DFT results

Al(N(CH3)2)3 adsorbed on Al-terminated θ-CuAl2(001) by rev-vdW-DF2 -> vibrational zero-point energy change accompanying adsorption 0.05 eV, ΔΦ (after minus before adsorption) at one adsorbate per 1.83 nm² -0.52 eV, ω_max of the adsorbate (harmonic) 3026 cm^-1
SiCl₃F adspecies on the Si termination of tetragonal WSi₂(112) by rev-vdW-DF2 -> vibrational zero-point energy change accompanying adsorption 0.02 eV, net atoms-in-molecules (AIM) charge of the adsorbate -0.04 e, ΔΦ (after minus before adsorption) at one adsorbate per 1.24 nm² 0.08 eV, ω_max of the adsorbate (harmonic) 899 cm^-1
atomic I adsorbed on Mo/N-terminated β-Mo2N(001) by rev-vdW-DF2 -> vibrational zero-point energy change accompanying adsorption 0.01 eV, net atoms-in-molecules (AIM) charge of the adsorbate -0.41 e, ΔΦ (after minus before adsorption) at one adsorbate per 1.08 nm² 0.02 eV, ω_max of the adsorbate (harmonic) 102 cm^-1
SiH₃N(C(CH₃)(NCH₃))(CH₃) adsorbed on the nickel-terminated (100) surface of δ-phase Ni₂Si (indexed with b < a < c) by rev-vdW-DF2 (remark: some starts fell apart, so it may be short-lived) -> vibrational zero-point energy change accompanying adsorption 0 eV, net atoms-in-molecules (AIM) charge of the adsorbate 0.00 e, ΔΦ (after minus before adsorption) at one adsorbate per 1.05 nm² -1.26 eV, ω_max of the adsorbate (harmonic) 3063 cm^-1
cyclo-CH(CH₃)CH₂CH₂CH₂CH₂_ads at the Al/Sc-terminated Al₃Sc(111) surface by rev-vdW-DF2 -> vibrational zero-point energy change accompanying adsorption -0.01 eV, net atoms-in-molecules (AIM) charge of the adsorbate -0.10 e, ΔΦ (after minus before adsorption) at one adsorbate per 1.16 nm² -0.27 eV, ω_max of the adsorbate (harmonic) 2995 cm^-1
CH₂NH adspecies on the Si termination of tetragonal MoSi₂(112) by rev-vdW-DF2 -> vibrational zero-point energy change accompanying adsorption 0.07 eV, net atoms-in-molecules (AIM) charge of the adsorbate -1.31 e, ΔΦ (after minus before adsorption) at one adsorbate per 1.24 nm² -0.28 eV, ω_max of the adsorbate (harmonic) 3380 cm^-1
CH₃CH(CH₃)CHC(CH₃)CH₃/Ru(101̄5) by rev-vdW-DF2 -> vibrational zero-point energy change accompanying adsorption -0.06 eV, net atoms-in-molecules (AIM) charge of the adsorbate -0.18 e, ΔΦ (after minus before adsorption) at one adsorbate per 1.35 nm² -0.82 eV, ω_max of the adsorbate (harmonic) 3027 cm^-1
CH3CH2CH3 adsorbed on Si-terminated ZrSi2(021) (axes c < a < b) by rev-vdW-DF2 -> vibrational zero-point energy change accompanying adsorption 0 eV, net atoms-in-molecules (AIM) charge of the adsorbate -0.04 e, ΔΦ (after minus before adsorption) at one adsorbate per 0.92 nm² -0.25 eV, ω_max of the adsorbate (harmonic) 2996 cm^-1